* Y2CoRu3 (space group R-3m), (0001) surface, ending in half a plane of Co over Y: r2SCAN mean in-plane tensile surface stress 3.2 N/m
* orthorhombic calcium metaplumbate, (010) slab, terminated by O over Pb, from the bulk band edges: HSE06 VBM depth below vacuum 6.70 eV
* strontium scandium antimonide (Sr$_{3}$ScSb$_{3}$) (space group P2$_{1}$/c), (100) slab, terminated by SrSb over Sr, from the bulk band edges: HSE06 VBM depth below vacuum 4.35 eV
* rutile germanium oxide, $\mathrm{As_{Ge}}$-$\mathrm{V_{Ge}}$ complex: PBE0 (remark: the host may rearrange around As_Ge–v_Ge(0); As_Ge–v_Ge can rearrange into a lower defect; the host may rearrange around v_Ge(-1); v_Ge can rearrange into a lower defect) E$_{bind}$ for $\mathrm{As_{Ge}}^{•}$ + $\mathrm{V_{Ge}}$′ → ($\mathrm{As_{Ge}}$-$\mathrm{V_{Ge}}$)$^{×}$ (energy released on pairing) 1.02 eV
* trigonal SmLi$_{3}$Sb$_{2}$ (space group #164), C$_{Sb}$ center: HSE06 (remark: 4f levels left out) acceptor ionization energy (0/−1) 0.00 eV, acceptor level (0/−1) below E$_{c}$ 0.07 eV
* α-Al2O3 (space group R-3c), Ca on Al's site next to N on O's site: HSE06 (remark: Ca_Al–N_O(+5) may not be converged; N_O(+4) may not be converged) E$_{bind}$ for Fermi energy at the valence band edge (energy released on pairing) 1.98 eV
* orthorhombic ZnTi$_{2}$B$_{2}$ (space group #65), (110) surface, top layer Zn, then B and, on the other side, top layer B, then Ti: r2SCAN mean surface energy γ 3.08 J m⁻², azimuthally averaged mean surface stress (tensile > 0) 2.5 N/m
* ZrS$_{2}$ (zirconium(IV) sulfide) (space group P6$_{3}$mc), electron trapped by its own lattice distortion: r2SCAN+rVV10 (remark: no self-trapped carrier was found) energy gain upon self-trapping 0.00 eV